Calculated properties

beta-gallium(III) oxide [C2/m], O_i-Al_Ga, charge 0, at a 6-fold site of Ga and a 3-fold site of O, C1 symmetry, local vibrational mode: the only one, mainly a stretch of O-O | RPBE at r2SCAN's lattice (remark: its lab check passed, but had no case like this) | harmonic wavenumber for a supercell of 80 lattice sites with single-k-point sampling: 970 cm-1